{"compound": "YZn3Ga4", "space_group": "P4/mmm", "method": "r2SCAN+SOC", "electronic DOS in a window of about ±0.2 eV centered on the Fermi energy [states/eV per atom]": 0.166}
{"compound": "Mo₄AlC₂As", "space_group": "P-6m2", "method": "BEEF-vdW", "electronic DOS in a window of about ±0.2 eV centered on the Fermi energy [states/eV per atom]": 0.676}
{"compound": "SrPdIn", "space_group": "C2/m", "method": "DFT (r2SCAN)", "electronic DOS in a window of about ±0.2 eV centered on the Fermi energy [states/eV per atom]": 0.579, "Drude plasma energy ħω_p averaged over directions [eV]": 4.150, "ρ0λ averaged over transport directions [10⁻¹⁶ Ω m²]": 16.49}
{"compound": "Sc2GeSe", "space_group": "R-3m", "system": "on the lattice of Sc2GeS", "method": "hybrid DFT (HSE06)", "electronic DOS in a window of about ±0.2 eV centered on the Fermi energy [states/eV per atom]": 0.142}